{"formula": "second transition state in the aqueous cleavage of the Si-O bond of SiF3-OTi(OH)3 (a cluster model of a silicate of Ti) by water (helped by H3PO4)", "case": "3 further explicit waters, etchant at 1 mol/L, associative path; at this point: H transfer", "xc": "B3LYP-D4/C-PCM", "Si–O distance to the leaving group [Å]": 1.639, "imag. freq. (abs. value) [cm-1]": 562}
{"formula": "uncovered (110) face of molybdenum", "case": "band of the symmetric C-H stretch of CH3 bonded to three Mo (one mode per cell) at the reacting site after the step AlMe3 → AlMe2* + Me*, 1.1 nm² cell", "xc": "r2SCAN+rVV10", "remark": "such values missed their lab check in r2SCAN+rVV10; the product may have lower forms", "wave number (harmonic) [cm-1]": 2748, "Morse-estimated fundamental ν01 [cm-1]": 2604, "harmonic wavenumber with deuterium substituted for hydrogen [cm-1]": 1978}